Calculations on O interstitial near the interface of a-Al₂O₃ and the (2̄01) face of β-phase Ga₂O₃ (distance to interface 1 = 3.1 Å, in a-Al₂O₃, local coordination 2 Al + 1 O at q = +2, 3 Al at q = -2) with HSE06 hybrid DFT (remark: one site in one model; this method missed its lab check; includes rebonding) yield a mass-weighted displacement ΔQ between the charge states (0/-2) of 13.3 amu^½ Å. With rev-vdW-DF2//r2SCAN+rVV10, we obtain for HNMe2 adsorbed on fluorinated monoclinic ZrO2(001), with 7.5 bridging F per nm² (non-dissociative adsorption, θ = 0.93 nm⁻²) (remark: not checked against measurements) an adsorption energy (negative if bound) of -1.51 eV. Calculations on Er-doped antipolar orthorhombic Pbca Hf₀.₅Zr₀.₅O₂ with 6.25% Er on the cation sites and 1.56% charge-compensating O vacancies on the O sites (lattice-matched to the polar phase's (001) plane under -2% biaxial strain, own minimum-energy orientation, cation disorder from a single Hf₁₅Zr₁₅Er₂O₆₃ SQS) with r2SCAN+rVV10 yield a mean Bader charge of Er of 2.20 e, a mean Bader charge of Hf of 2.73 e, a mean Bader charge of Zr of 2.68 e and a mean Bader charge of O of -1.36 e. With HISS + transition-state theory with a kT/h prefactor, we obtain for an O vacancy in the near-interface region of SiO₂ on polar-face GaN (1.1 Å into the amorphous SiO2 from interface 2, the N face, (000-1), of GaN against SiO2, total charge +1, reaction: Si-H-Si → Si-Si + H on a nearby anion) (remark: one path at one site in one model; not checked against measurements) a log10 of the zero-point-corrected forward rate per second (at 125 °C) of -12.8, a log10 of the zero-point-corrected forward rate per second (at 400 °C) of -2.0, a log10 of the zero-point-corrected reverse rate per second (at 125 °C) of -14.8 and a log10 of the zero-point-corrected reverse rate per second (at 400 °C) of -3.3. Calculations on a cluster of 6 Pd atoms on a MoSe₂ monolayer (best structure from the search, no reaction with the substrate) with r2SCAN+rVV10 (remark: this method missed its lab check) yield a binding energy per atom against isolated adatoms (positive if bound) of 0.35 eV, an energy to detach one atom as an isolated adatom of 0.52 eV, a binding energy per atom against free atoms (positive if bound) of 2.83 eV, an energy to split into adsorbed clusters of 4 and 2 atoms of 0.99 eV and an energy to split into adsorbed clusters of 3 and 3 atoms of 1.07 eV. With HSE06 ΔSCF on r2SCAN+rVV10 geometries, we obtain for a C atom (bonded to N and 3 C; C-N 1.48 Å, C-C 1.54 to 1.57 Å) of intact adsorbed W(NtBu)2(NMe2)2 on bare β-Si3N4(0001) (coverage 0.67 per nm²) (remark: not checked against measurements; the surface is metastable, as it has a lower form; partly dissociated, with a bond stretched by over 18%) a core-level C 1s binding-energy shift (relative to C bonded to N and 3 C in gaseous W(NtBu)2(NMe2)2) of 1.52 eV. Calculations on the reaction O-H* + Si2Cl6 → O-Si(SiCl3)Cl2* + HCl (first ligand exchange; SiCl3 = trichlorosilyl) on Si₀.₅Ge₀.₅(100) with OH-terminated Si and H-terminated Ge on every dimer, on alternate sides of the row (1.22 nm² surface cell) with transition-state theory on ωB97M-V//r2SCAN+rVV10 with a CCSD(T) cluster correction (remark: r2SCAN+rVV10 missed its lab check on barriers; one random arrangement of the alloy) yield a log10 of the rate constant of crossing the barrier in s⁻¹ (from the adsorbed state, 300 °C) of 6.4 and a log10 of the rate constant of crossing the barrier in s⁻¹ (from the adsorbed state, 400 °C) of 7.2. Calculations on the step Ir(acac)3* → Ir(CH₃C(O)CC(CH₃)O)(acac)2* + H* on the (211) face of iridium precovered by 5.5 CH₃ adsorbates per nm² (1.82 nm² cell, acac: acetylacetonate) with harmonic transition-state theory on optB88-vdW//rev-vdW-DF2 (remark: the same calculation in rev-vdW-DF2 missed its lab check on clean surfaces' barriers; may be too fast, as any rise to the separated fragments isn't counted) yield a log10 of the forward rate constant in s⁻¹ (200 °C) of 4.3, a log10 of the forward rate constant in s⁻¹ (300 °C) of 5.9 and a log10 of the forward rate constant in s⁻¹ (400 °C) of 7.0. Calculations on HCOOH* → CHOH* + O* on Mo(110) precovered with 2.9 (CH₃)₃CN/nm² (surface cell area 1.75 nm²) with harmonic transition-state theory on RPBE//rev-vdW-DF2 (remark: the reactant is unbound in this method, so this means little) yield a log10 of the forward rate constant in s⁻¹ (200 °C) of 9.8, a log10 of the forward rate constant in s⁻¹ (300 °C) of 10.4 and a log10 of the forward rate constant in s⁻¹ (400 °C) of 10.8. With r2SCAN+rVV10, we obtain for a C atom (bonded to 3 H and Al; one of 2 alike) of intact adsorbed AlMe3 on fluorinated (1̄11) surface of monoclinic HfO₂ with 18.3 F atoms per nm² (0.76 nm⁻² coverage) (remark: the surface is metastable, as it has a lower form; partly dissociated, with a bond stretched by over 18%; at best metastable, as a reacted form is lower; a bond of the surface opens) a bond length C-H of 1.09 Å, a bond length C-Al of 1.93 Å and a height above the adsorbate-free surface's top heavy atom of 2.7 Å. With TASK on r2SCAN geometries, we obtain for GaSb (F-43m) with a substitutional carbon concentration of 1.1×10²¹ cm⁻³ (6.25% of the antimony sublattice) (ordered doping with neutral centers, lattice parameters constrained to undoped r2SCAN+rVV10 values, excluding spin-orbit coupling) (remark: not checked against measurements) a Fermi level below the valence band edge (undoped host with as many holes in rigid bands) of 0.415 eV and a density of states at the Fermi level (undoped host with as many holes in rigid bands) of 4.5e+21 per eV per cm³. Calculations on an O atom (bonded to P, and to Si of the surface) of intact adsorbed BuPO3H2 on amorphous SiO2 with 4.1 F per nm² (coverage 0.69 per nm²) with HSE06 ΔSCF on r2SCAN+rVV10 geometries (remark: its lab check passed, but had no case like this; one small patch, and a learned potential made the glass; the surface is metastable, as it has a lower form) yield a core-level O 1s binding energy (from the vacuum level of the adsorbate-free surface, calibrated to one measured line) of 539.36 eV and a core-level O 1s binding-energy shift (relative to the substrate's own line) of 0.56 eV. With harmonic transition-state theory on r2SCAN+rVV10//rev-vdW-DF2, we obtain for the reaction Zr(cyclo[C(CH2)CHCHCHCH])(CH3O)(MeCp)(CH3)* → Zr(CH3O)(MeCp)(CH3)* + cyclo[C(CH2)CHCHCHCH]* on Si-terminated ZrSi2(021) (axes c < a < b) (remark: the same calculation in rev-vdW-DF2 missed its lab check on barriers) a log10 of the forward rate constant in s⁻¹ (200 °C) of -1.5, a log10 of the forward rate constant in s⁻¹ (300 °C) of 1.0, a log10 of the forward rate constant in s⁻¹ (400 °C) of 2.8 and a log10 of the backward rate constant in s⁻¹ (300 °C, per site at unit coverages) of -8.4. Calculations on a Mg–Zr defect pair (Mg_{Al}–Zr_{Al}) in sapphire (Al₂O₃) (charge 0, atom: Mg with 6 O at 1.90 to 2.13 Å, part of the defect) with PBEsol ΔSCF on r2SCAN geometries (remark: such values missed their lab check, which had only other elements; the frozen core may make Mg's shifts 10 to 20% too large) yield a core-level Mg 2p binding-energy shift (relative to Mg on Al's site at charge -1) of 0.55 eV. Calculations on one impact of a neutral 50 eV Ar atom on Si(111), with one H on each top Si atom, after 5.2 exchanges per nm² of H for F (incident along the normal, on a line that passes 1.28 Å from F 1.6 Å above the top and 1.25 Å from Si 0.1 Å below the top, slab at 0 K) with RPBE on r2SCAN geometries (remark: not checked against measurements; a longer run might end differently; one trajectory, not a mean) yield a lasting energy change (of the relaxed slab holding the Ar and whatever left it, at rest, over the untouched slab and the free projectile) of 11.09 eV. With r2SCAN meta-GGA, we obtain for single-layer GaInSeTe₂ with the α-In₂Se₃ structure, layer sequence Te–Ga–Se–In–Te from the bottom (reversed form, fourfold metal above, in the cell of the polar form with fourfold metal below) (remark: not checked against measurements; the reversed form is unstable) a valence band maximum relative to the vacuum above of -5.138 eV and a conduction band minimum relative to the vacuum above of -4.081 eV.